Task: estimate the HISS result for the BaPd2Ga (10-10) surface [P63/mmc, hexagonal] (film thickness 7.6 Å) (remark: doubtful: it includes the strain energy of another functional's geometry).
Answer: surface formation energy 0.97 J/m^2

Q: What does GGA-PBEsol give for the SrY4Se5 (100) surface [C2/m, monoclinic] (film thickness 11.8 Å)?
A: The surface formation energy is 1.00 J/m^2.

Q: What does GGA-PBEsol give for the D019 MoCo3 (0001) surface (film thickness 6.0 Å)?
A: The surface formation energy is 3.01 J/m^2.

Q: What does GGA-PBEsol give for the Zr4RhGa (100) surface [I422, tetragonal] (film thickness 9.9 Å)?
A: The surface formation energy is 2.04 J/m^2.

Task: estimate the GGA-PBEsol result for the (100) surface of CaNiSi3 [I4mm] (8.1 Å film).
Answer: surface formation energy 1.15 J/m^2

Task: estimate the MACE-MPA-0 (machine-learned potential) result for the B2 ScZn (110) surface [Pm-3m, cubic] (film thickness 11.7 Å).
Answer: surface formation energy 1.30 J/m^2

Task: estimate the HSE06 result for the Ir2Sn3 (100) surface [C2/c, monoclinic] (film thickness 9.9 Å) (remark: doubtful: it includes the strain energy of another functional's geometry).
Answer: surface formation energy 1.08 J/m^2

Q: What does GGA-PBEsol give for the Pt6Cu5As (001) surface [Immm, orthorhombic] (film thickness 5.9 Å)?
A: The surface formation energy is 2.20 J/m^2.

Task: estimate the PET-OMAD-S (machine-learned potential) result for the (110) surface of MgNb2Ir3 [P4/mmm] (6.2 Å film).
Answer: surface formation energy 2.50 J/m^2

Q: What does MACE-MPA-0 (machine-learned potential) give for the Cs2AgCuBr6 (100) surface [I4/mmm, tetragonal] (film thickness 3.7 Å)?
A: The surface formation energy is 0.10 J/m^2.

Task: estimate the r2SCAN+SOC result for the Ba2P (001) surface [Fd-3m, cubic] (film thickness 16.4 Å).
Answer: surface formation energy 0.33 J/m^2

Task: estimate the GGA-PBEsol result for the (10-10) surface of MoCr2 [P63/mmc] (8.2 Å film).
Answer: surface formation energy 3.27 J/m^2

Q: What does rVV10 give for the (11-20) surface of ZnInAsSe [R3m] (16.7 Å film) (remark: doubtful: it includes the strain energy of another functional's geometry)?
A: The surface formation energy is 0.52 J/m^2.

Q: What does HSE06 give for the Hf2CN (110) surface [P4/nmm, tetragonal] (film thickness 6.8 Å) (remark: doubtful: it includes the strain energy of another functional's geometry)?
A: The surface formation energy is 1.70 J/m^2.

Task: estimate the GGA-PBEsol result for the Ba2CuO4 (001) surface [I4/mmm, tetragonal] (film thickness 19.1 Å) (remark: doubtful).
Answer: surface formation energy 0.37 J/m^2

Q: What does r2SCAN+SOC give for the Sc2Te3 (11-20) surface [R-3, rhombohedral] (film thickness 10.6 Å) (remark: doubtful: it includes the strain energy of another functional's geometry)?
A: The surface formation energy is 0.56 J/m^2.

Q: What does GGA-PBEsol give for the PdNi5 (10-10) surface [P-62m, hexagonal] (film thickness 11.3 Å)?
A: The surface formation energy is 2.50 J/m^2.

Task: estimate the GGA-PBEsol result for the (0001) surface of Cu3In [P63/mmc] (10.7 Å film).
Answer: surface formation energy 1.23 J/m^2

Task: estimate the HSE06 result for the NiCuZnAl (110) surface [P4mm, tetragonal] (film thickness 8.2 Å) (remark: doubtful: it includes the strain energy of another functional's geometry).
Answer: surface formation energy 1.44 J/m^2

Q: What does HISS give for the Ir2CoPt (11-20) surface [R3m, rhombohedral] (film thickness 5.4 Å) (remark: doubtful: it includes the strain energy of another functional's geometry)?
A: The surface formation energy is 2.75 J/m^2.

Task: estimate the PET-OMAD-S (machine-learned potential) result for the Mg2ZrTi (110) surface [P4mm, tetragonal] (film thickness 4.2 Å).
Answer: surface formation energy 1.18 J/m^2

Q: What does SevenNet-l3i5 (machine-learned potential) give for the Pd5Au4Ag2 (100) surface [P-1, triclinic] (film thickness 9.5 Å)?
A: The surface formation energy is 1.26 J/m^2.

Q: What does GGA-PBEsol give for the SrTeF6 (100) surface [C2/m, monoclinic] (film thickness 13.4 Å)?
A: The surface formation energy is 0.19 J/m^2.

Q: What does GGA-PBEsol give for the AcLaS4 (010) surface [Cm, monoclinic] (film thickness 12.9 Å)?
A: The surface formation energy is 0.62 J/m^2.